DFT results

AlCl₃ coadsorbed with a pre-existing Cp adlayer (3.7 per nm²) on Al/Ni-terminated NiAl(110), slab area 1.64 × 10⁻¹⁴ cm² per cell by rev-vdW-DF2 (remark: an adsorbed state may be short-lived) → max. Al-Cl bond length (adsorbate) 2.14 angstrom